Simulation summary

With LAK on r²SCAN geometries, we obtain for a Zn atom (bonded to 4 O at 1.91 to 2.08 Å) (the highest in coupling of 3 such) in amorphous 2:2:1 indium-gallium-zinc oxide (defect-free, quenched sample 1) (remark: such values missed their lab check; a learned potential made the glass) a quadrupole coupling C_Q of ⁶⁷Zn of 26.9 MHz.
With optB88-vdW//r²SCAN+rVV10, we obtain for the reaction O-H* + Ru(EtCp)(dmpd) → O-Ru(dmpd)* + EtCpH (Ru(EtCp)(dmpd) = (2,4-dimethylpentadienyl)(ethylcyclopentadienyl)ruthenium) on amorphous TiO2 with 4.1 OH per nm² (1.46 nm² cell) (remark: r2SCAN+rVV10 missed its lab check on barriers; one patch of a glass that a learned potential made) an activation barrier (from the adsorbed state) of 1.49 eV and a transition-state energy (relative to the separated reactants) of -0.18 eV.
Calculations on Ga-substituted 4H-SiC (P63mc, 6.25% of Si atoms replaced, dopant density 3.0×10²¹ cm⁻³) (periodic array of neutral dopants, site beside 4 C (hexagonal), at the undoped r2SCAN lattice, site symmetry 3m, no spin-orbit coupling) with LAK on r²SCAN geometries (remark: not checked against measurements; another form is close in energy, and other methods may prefer it; its carriers are neither clearly free nor bound) yield a shift of the conduction band edge on doping (aligned at the host's cores) of 0.197 eV, a spectral weight kept by the conduction band edge of 96 % and a share of the conduction band edge on Ga of 2.5 %.
With HSE06 on r²SCAN geometries, we obtain for an In atom (neighbours O at 2.01, 2.11, 2.22, 2.34 and 2.37 Å; nearest metal Ga at 2.94 Å; 2.32 Å from the defect) at an O vacancy (charge +1; the missing O was bonded to 3 In and 1 Ga; nearest metals Ga at 1.9 Å, In at 2.3 Å, In at 2.6 Å, In at 2.6 Å and Ga at 3.2 Å) in amorphous In-Ga-Zn oxide (In:Ga:Zn = 1:4:1) (remark: a learned potential made the glass; this form is never the stable one in HSE06) a net s spin on the atom (in its PAW sphere) of 0.028 electrons, a net p spin on the atom (in its PAW sphere) of 0.014 electrons and a net d spin on the atom (in its PAW sphere) of 0.005 electrons.
Calculations on the Ni adatom on Si-terminated MnP-type NiSi(101) (top atoms shifted to the lowest form found in the cut's own cell) with PBEsol + transition-state theory with r²SCAN vibrations (remark: the same calculation in r2SCAN missed its lab check on pure metals' adatoms; may depend on the cell's size; this form of the face wouldn't be stable in equilibrium) yield a log10 of the defect's own diffusion coefficient in cm²/s at 300 °C (along [010]) of -8.5.
Calculations on Si DB with Si_2O backbonding near the HfSiO₄/Si(001) interface (0.7 Å into the Si from interface 1, the upper (001) face of Si against HfSiO4) with HISS (remark: one site in one model; the same calculation in HSE06 failed its lab check) yield a transition level above valence band of Si (+1/0) of 0.49 eV and a transition level above valence band of Si (0/-1) of 1.40 eV.
With HSE06 ΔSCF on r²SCAN geometries, we obtain for an In atom (neighbours O at 2.05, 2.15, 2.17 and 2.30 Å; H at 1.86 Å; nearest metal Zn at 3.42 Å; 1.86 Å from the defect) at an O vacancy holding one H (charge +1; as H on metal; the missing O was bonded to 2 In and 1 Ga; nearest metals In at 2.0 Å, In at 2.2 Å, Ga at 2.9 Å, In at 3.3 Å and In at 3.9 Å) in amorphous 4:1:1 indium-gallium-zinc oxide (remark: not checked against measurements; a learned potential made the glass; includes a lasting rearrangement of the glass; without the cell's charged background, about 0.2 eV higher per unit of positive charge) a core-level In 3d binding-energy shift (relative to its element's mean in the defect-free film) of -0.04 eV.
With scalar-relativistic ωB97M-V, we obtain for a free pair of neutral iron and palladium atoms (lowest electronic state found, relative to the separate atoms) (remark: not checked against measurements) an interaction energy (0.3 Å apart) of 7713.5 eV, an interaction energy (0.35 Å apart) of 5182.2 eV, an interaction energy (0.4 Å apart) of 3601.5 eV, an interaction energy (0.45 Å apart) of 2578.6 eV, an interaction energy (0.5 Å apart) of 1898.0 eV and an interaction energy (0.6 Å apart) of 1018.7 eV.
Calculations on polar orthorhombic (Pca21) ZrO2 with La on 3.12% of the cation sites, Gd on 3.12% of the cation sites and compensating vacancies on 1.56% of the O sites (stress-free, one quasi-random Zr30LaGdO63 cell) with DFT (PBEsol) (remark: not checked against measurements) yield a lattice constant a of 5.275 Å, a lattice constant b of 5.069 Å and a lattice constant c of 5.106 Å.
Calculations on the reaction IrCl2(CO)* → IrCl2(CO)(g) at the added Ir atom (originally bonded to 3 Ir) on Ir(111) (one adatom) (1.59 nm² cell) with r²SCAN+rVV10 (remark: not checked against measurements; a state may be metastable) yield a desorption energy of the etch product of 4.33 eV.
Calculations on the reaction 4 RuSi(s) + Si2H6(g) → 2 Ru2Si3(s) + 3 H2(g) with optB88-vdW//rev-vdW-DF2 (remark: not checked against measurements) yield an electronic reaction energy of -1.76 eV, a reaction free energy with each gas at 1 bar (200 °C) of -2.69 eV, a reaction free energy with each gas at 1 bar (300 °C) of -2.86 eV and a reaction free energy with each gas at 1 bar (400 °C) of -3.04 eV.
Calculations on Pt₂Mo₃N in P4₁32 (r2SCAN structure) with HSE06 + Boltzmann transport with a constant mean free path (remark: the same calculation in r2SCAN missed its lab check) yield an ordinary weak-field Hall coefficient at 295 K (negative if electron-like) of 18.0 ×10⁻¹⁰ m³/C.